cubic BAs (space group F-43m), N on As's site by r2SCAN with HSE06 band edges => (0/-) thermodynamic transition level above the valence band edge 1.64 eV, (0/-) thermodynamic transition level below the conduction band edge 0.20 eV
alpha-N₄Si₃, Al incorporated on the Si sublattice (AlSi), Wyck. 6c, x/a = 0.09, y/b = 0.83, z/c = 0.29 by DD-RSH-CAM (remark: further charges may be stable) => ZPL of the conduction-band-to-defect transition (initial charge state 0) 5.83 eV, Franck-Condon shift dFC for capture of an electron by a center of charge 0 1.01 eV, ⟨ħω⟩ (e⁻ capture, initial q = 0) 89 meV, Huang–Rhys factor (lower bound) for electron capture in the 0 charge state 11.4, classical nonradiative multiphonon (NMP) barrier for electron capture in charge state 0 5.78 eV, emission peak energy for radiative electron capture in charge state 0 4.83 eV
LuPt₂Si (space group Pnma, no. 62), dilute Mn dopant by r²SCAN (remark: it replaces Lu) => dissolution energy at saturation 0.35 eV, volume difference relative to the pure host -5.1 Å³ per solute atom, solute magnetic moment 4.3 μ_B
CaIn2F8 (space group C2/m), interstitial H by r2SCAN with HSE06 band edges => (+/0) thermodynamic transition level above the valence band edge 5.40 eV, (+/0) thermodynamic transition level below the conduction band edge 1.50 eV
GeHg₂O₄ (space group Fddd, no. 70), Al incorporated on the Ge sublattice (AlGe) by HSE06 (remark: further charges may be stable) => (0/-) thermodynamic transition level above the valence band edge 0.55 eV, (0/-) thermodynamic transition level below the conduction band edge 1.73 eV
Li₄O₅U (space group I4/m, no. 87), Nb incorporated on the U sublattice (NbU) by HSE06 => (+/-) thermodynamic transition level above the valence band edge 1.02 eV, (+/-) thermodynamic transition level below the conduction band edge 3.02 eV
I₄TlY (space group C2/m, no. 12) by r2SCAN+rVV10 => single-layer electron affinity 3.87 eV, out-of-plane distance between a layer's outermost nuclei 3.61 Å, basal spacing of the crystal 6.78 Å, shortest interlayer contact 4.13 Å
BaCl2·H2O (space group Pnma), Cl vacancy, site 4c at 0.4 0.25 0.38 by r2SCAN with HSE06 band edges => no. of unpaired electrons for defect charge +1 0.00, no. of unpaired electrons for defect charge 0 1, no. of unpaired electrons for defect charge -1 0.00
F₄Zr (space group P2₁/c, no. 14), O incorporated on the F sublattice (OF), site multiplicity 4, Wyckoff letter e, coordinates 0.01 0.04 0.71 by r2SCAN with HSE06 band edges => ZPL of the conduction-band-to-defect transition (initial charge state 0) 4.31 eV, Franck-Condon shift dFC for capture of an electron by a center of charge 0 2.08 eV, ⟨ħω⟩ (e⁻ capture, initial q = 0) 49 meV, Huang–Rhys factor (lower bound) for electron capture in the 0 charge state 42.9, classical nonradiative multiphonon (NMP) barrier for electron capture in charge state 0 0.60 eV, emission peak energy for radiative electron capture in charge state 0 2.23 eV
Ni₅Pt₃ (110) (space group Cmmm, no. 65), a half layer of Ni termination above NiPt by r²SCAN => surface energy γ 2.23 J/m²
β-Ga₂O₃ (space group C2/m, no. 12), O-Zr pair (Oᵢ–Zr_Ga) by PBE0 => association energy (Zr_Ga• + Oᵢ• -> (Zr_Ga-Oᵢ)••, energy cost of separating the pair) -0.13 eV, association energy (Zr_Ga• + Oᵢ× -> (Zr_Ga-Oᵢ)•, energy cost of separating the pair) 0.45 eV, association energy (Zr_Ga• + Oᵢ′′ -> (Zr_Ga-Oᵢ)′, energy cost of separating the pair) 2.19 eV
B₆CLi (120) (space group Amm2, no. 38), LiB termination above 2 B, from the bulk band edges by r²SCAN => EA 3.80 eV
Al₂As₃In (space group Cc, no. 9), vacancy on the As sublattice (VAs), Wyckoff 4a (0.14, 0.09, 0.39), at the chemical potential limit that most favors the defect by r2SCAN+rVV10 with HSE06 band edges => midgap formation energy 2.67 eV
As₂O₈SrZn₂ (space group P2₁/c, no. 14), vacancy on the As sublattice (VAs), site multiplicity 4, Wyckoff letter e, coordinates 0.45 0.7 0.06 by DD-RSH-CAM => (3+/2+) thermodynamic transition level above the valence band edge 0.01 eV, (3+/2+) thermodynamic transition level below the conduction band edge 7.69 eV, (0/-) thermodynamic transition level above the valence band edge 4.61 eV, (0/-) thermodynamic transition level below the conduction band edge 3.09 eV, (-/3-) thermodynamic transition level above the valence band edge 5.61 eV, (-/3-) thermodynamic transition level below the conduction band edge 2.09 eV
Ag₂MgS₄Sn (space group P-42m, no. 111), vanadium incorporated on the Sn sublattice, growth conditions giving the lowest defect formation energy by r2SCAN with HSE06 band edges => E_form at the VBM (q = +1) 0.02 eV, E_form at the VBM (q = 0) 0.66 eV, E_form at the VBM (q = -1) 2.06 eV
Br₉Rb₃Sb₂ (10-10) (space group P-3m1, no. 164), a half layer of RbBr termination above 2 Br, from the bulk band edges by HSE06 => ionization potential (IP) 5.66 eV
AsMnO₈Y₂ (110) (space group I-4m2, no. 119), 2 O termination above YMn and, on the other side, 2 O termination above YAs by r2SCAN+U => mean surface energy γ 0.94 J/m², occupied surface-state energy relative to the VBM 0.40 eV, isotropic part of the mean tensile surface stress 1.7 N/m
B₂BaSe₆ (space group Cmce, no. 64), Cl incorporated on the Se sublattice (ClSe), 16g site at (0.21, 0.19, 0.59), under growth conditions most favorable to the defect by r2SCAN with HSE06 band edges => midgap formation energy 1.45 eV
NdOs₂Si₂ (101) (space group I4/mmm, no. 139), Si termination above Os by r²SCAN => isotropic surface stress f (tensile positive) 1.2 N/m
AgBaO₉P₃ (space group P2₁2₁2₁, no. 19), N incorporated on the O sublattice (NO), at (0.08, 0.4, 0.77), Wyckoff 4a by HSE06 (remark: further charges may be stable) => (0/-) thermodynamic transition level above the valence band edge 0.91 eV, (0/-) thermodynamic transition level below the conduction band edge 4.21 eV
BiMn₇O₁₂ (110) (space group Im-3, no. 204), 2 O termination above O, BiMn₃, O, 2 O, 2 O and Mn₄O by r²SCAN => workfunction 4.90 eV
wurtzite AlN (space group P6₃mc, no. 186), Sc-S pair (ScAl–SN) by r²SCAN => association energy (S_N• + Sc_Al× -> (S_N-Sc_Al)•, energy cost of separating the pair) 0.03 eV, association energy (S_N× + Sc_Al× -> (S_N-Sc_Al)×, energy cost of separating the pair) 0.37 eV
Al₂CTa₃ (111) (space group P4₁32, no. 213), 3 Al termination above 3 Ta by r²SCAN => workfunction 4.39 eV
DyBi2O4I (space group P4/mmm), Mg on Dy's site by r2SCAN with HSE06 band edges (remark: 4f levels left out) => (0/-) thermodynamic transition level above the valence band edge 0.01 eV, (0/-) thermodynamic transition level below the conduction band edge 2.15 eV
MoₓNb₁₋ₓSi₂ (x = 0.762) (space group P6₂22, no. 180), statistically disordered mixed crystal by r²SCAN => average molybdenum–silicon nearest-neighbour (NN) separation 2.63 Å, average niobium–silicon nearest-neighbour (NN) separation 2.65 Å
MgO₃Sn₂ (space group Pnma, no. 62), vacancy on the Sn sublattice (VSn), Wyck. 4c, x/a = 0.36, y/b = 0.25, z/c = 0.83 by HSE06 => (0/-) thermodynamic transition level above the valence band edge 0.04 eV, (0/-) thermodynamic transition level below the conduction band edge 1.59 eV, (-/2-) thermodynamic transition level above the valence band edge 0.15 eV, (-/2-) thermodynamic transition level below the conduction band edge 1.47 eV
Pu₃Si₂ (10-1) (space group P2₁/c, no. 14), Pu termination above Pu and 2 Si by r²SCAN => outward displacement of the outermost Pu atoms relative to the slab centre -0.22 Å
Ba₂GaSi₃Zn₄ (space group P-4m2, no. 115), (Si_Zn + Zn_Si) defect complex, charge: 0 by r²SCAN => antisite pair formation energy (nearby sites) 0.00 eV
CoIn₂ (11-1) (space group P-1, no. 2), In termination above Co by r²SCAN => workfunction 4.18 eV
BiS₂Tl (space group R-3m, no. 166), Pb incorporated on the Bi sublattice (PbBi), growth conditions giving the lowest defect formation energy by r2SCAN+rVV10 with HSE06 band edges => midgap formation energy -0.13 eV
CeB2C (space group R-3m), (10-11) surface, ending in B2C over Ce by r²SCAN => workfunction 4.26 eV
dittmarite-type KNiPO₄·H₂O (100), O termination above H, from the bulk band edges by r2SCAN+U => EA 2.11 eV